Calculated properties

r2SCAN+rVV10 run on I4 Pb5 Te3 (No. 2) finished: wavenumber of the lowest optical phonon at the Γ point = 8 cm^-1, max. Gamma-point phonon frequency (incl. LO/TO splitting) = 136 cm^-1, mean polar phonon frequency = 14 cm^-1
DFT (r2SCAN) run on Hg1 S2 Ta1 (No. 187) finished: wavenumber of the lowest optical phonon at the Γ point = -13 cm^-1, highest Γ-point phonon frequency without LO–TO splitting = 395 cm^-1
r2SCAN+rVV10 run on TlC2O2 (C2/m) finished: wavenumber of the lowest optical phonon at the Γ point = 48 cm^-1, max. Gamma-point phonon frequency (incl. LO/TO splitting) = 1793 cm^-1
r2SCAN+rVV10 run on O1 Rb4 Sb2 Sr2 (No. 139) finished: wavenumber of the lowest optical phonon at the Γ point = 48 cm^-1, max. Gamma-point phonon frequency (incl. LO/TO splitting) = 371 cm^-1, mean polar phonon frequency = 53 cm^-1
r2SCAN+rVV10 run on BeP2O6 (beryllium polyphosphate) (No. 121) finished: wavenumber of the lowest optical phonon at the Γ point = 112 cm^-1, max. Gamma-point phonon frequency (incl. LO/TO splitting) = 1350 cm^-1
r2SCAN+rVV10 run on defect chalcopyrite CdGa2Se4 (I-4) finished: wavenumber of the lowest optical phonon at the Γ point = 65 cm^-1, max. Gamma-point phonon frequency (incl. LO/TO splitting) = 274 cm^-1
r2SCAN+rVV10 run on ZnCl2 (zinc(II) chloride) (No. 152) finished: wavenumber of the lowest optical phonon at the Γ point = 52 cm^-1, max. Gamma-point phonon frequency (incl. LO/TO splitting) = 340 cm^-1, mean polar phonon frequency = 116 cm^-1
r2SCAN+rVV10 run on Ge3 Os2 (No. 60) finished: wavenumber of the lowest optical phonon at the Γ point = 59 cm^-1, max. Gamma-point phonon frequency (incl. LO/TO splitting) = 336 cm^-1, mean polar phonon frequency = 86 cm^-1
r2SCAN+rVV10 run on Cu1 Li1 O2 (No. 92) finished: wavenumber of the lowest optical phonon at the Γ point = 137 cm^-1, max. Gamma-point phonon frequency (incl. LO/TO splitting) = 694 cm^-1
r2SCAN+rVV10 run on Bi3 La1 S6 (No. 11) finished: wavenumber of the lowest optical phonon at the Γ point = 28 cm^-1, max. Gamma-point phonon frequency (incl. LO/TO splitting) = 305 cm^-1, mean polar phonon frequency = 73 cm^-1
r2SCAN+rVV10 run on K1 Na2 Nb3 O9 (No. 158) finished: wavenumber of the lowest optical phonon at the Γ point = 78 cm^-1, max. Gamma-point phonon frequency (incl. LO/TO splitting) = 925 cm^-1
r2SCAN+rVV10 run on KBS2 (potassium metathioborate) (No. 167) finished: wavenumber of the lowest optical phonon at the Γ point = 39 cm^-1, max. Gamma-point phonon frequency (incl. LO/TO splitting) = 954 cm^-1
r2SCAN+rVV10 run on chalcopyrite zinc silicon diarsenide finished: wavenumber of the lowest optical phonon at the Γ point = 79 cm^-1, max. Gamma-point phonon frequency (incl. LO/TO splitting) = 412 cm^-1
DFT (r2SCAN) run on In1 K3 Na2 O4 (No. 14) finished: wavenumber of the lowest optical phonon at the Γ point = -17 cm^-1, highest Γ-point phonon frequency without LO–TO splitting = 572 cm^-1
DFT (LDA) run on Ca1 Si2 Zn1 (No. 63) finished: wavenumber of the lowest optical phonon at the Γ point = -30 cm^-1, highest Γ-point phonon frequency without LO–TO splitting = 483 cm^-1
r2SCAN+rVV10 run on Na3(BF4)F2 (I-4) finished: wavenumber of the lowest optical phonon at the Γ point = -22 cm^-1, max. Gamma-point phonon frequency (incl. LO/TO splitting) = 1163 cm^-1